{"compound": "mixed H/Cl-terminated Si(111) obtained by exchanging 5.2 H per nm² for Cl on the fully H-capped top Si atoms", "system": "one impact of a neutral 25 eV Ar atom, incident along the surface normal, on a trajectory passing 1.16 Å from the Cl atom 2.0 Å above the top and 1.16 Å from the Si atom 0.1 Å below the top, substrate at 0 K", "method": "r2SCAN molecular dynamics", "remark": "one trajectory, not a mean", "largest kinetic energy acquired by a recoiling H atom of the target [eV]": 0.24}
{"compound": "dimerized Si0.5Ge0.5(100) (2×1) with one H adsorbed on every dimer atom", "system": "one impact of a neutral 25 eV Ar atom, normal incidence, aimed 0.1 Å from the highest Si atom, on a line passing 0.50 Å from an H 1.4 Å above the top and 0.10 Å from an Si at the top, slab at 0 K", "method": "r2SCAN molecular dynamics", "remark": "one trajectory, not a mean", "largest kinetic energy acquired by a recoiling H atom of the target [eV]": 2.41}